Simulation summary

a-InGaZnO4 model prepared by cooling at 270 K/ps, H atom (of a hydroxyl; nearest O at 0.977 and 1.81 Å; its O has Zn at 2.15 Å (which has 3 O), In at 2.18 Å (6 O), In at 2.37 Å (5 O)) at interstitial H (charge -1; as a hydroxyl; nearest metals Ga at 2.4 Å, In at 2.5 Å, Zn at 2.5 Å, In at 2.8 Å and In at 2.8 Å) by r2SCAN meta-GGA (remark: such values missed their lab check, which had only other elements; a learned potential made the glass; metals trap two of the electrons, and in HSE06 such forms are almost never as stable as charge +1; includes a lasting rearrangement of the glass) => C_Q (e²qQ/h) of ²H 0.255 MHz, asymmetry ηQ of the quadrupole coupling tensor 0.03